Computed values

Crystal & Symmetry & System & Theory & Remark & Result \\
\hline
1T-Se$_{2}$Ti & - & isolated sheet, 1 monolayer & DFT-PBEsol & - & D(E) averaged from about 0.2 eV below to about 0.2 eV above E$_{F}$ 0.310 states/eV per atom \\
CoNiBr$_{4}$ (cobalt nickel bromide) & C2/m & isolated sheet, layer count 2 & DFT-PBEsol & - & magnetic moment 0.83 μB/atom \\
ordered In$_{0.5}$Ga$_{0.5}$S$_{0.5}$Se$_{0.5}$ & R3m & isolated sheet, 1 monolayer & PBE+D3(BJ) & - & average nearest-neighbor distance 2.514 Å; vertical height h between the lowest and highest atoms 5.051 Å; length of lattice vector a 3.799 Å \\
LaFeSi (lanthanum iron silicide) & P4/nmm & (101) surface plane, 10.5-Å-thick slab & DFT-PBEsol & doubtful & computed energy band gap 0.00 eV \\
ordered Sn$_{0.25}$Si$_{0.75}$O$_{2}$ & Cmmm & neutral Si-site vacancy (site 1 of 2), 24-atom supercell & rSCAN & - & total spin moment per cell 4 Bohr magnetons; highest spin magnetic moment among all atomic sites 0.543 Bohr magnetons \\
Ta$_{2}$O$_{5}$ (tantalum oxide) & Pmmn & (010) surface plane, 13.1-Å-thick slab & PW91 & - & E$_{vac}$ − E$_{VBM}$ 5.38 eV \\
CdCl2 & - & sheet & DFT-r2SCAN & - & E$_{vac}$ − E$_{VBM}$ 8.38 eV \\
Ni2GeSi & Pmc21 & - & DFT-PBEsol & - & D(E) averaged from about 0.2 eV below to about 0.2 eV above E$_{F}$ 0.280 states/eV per atom \\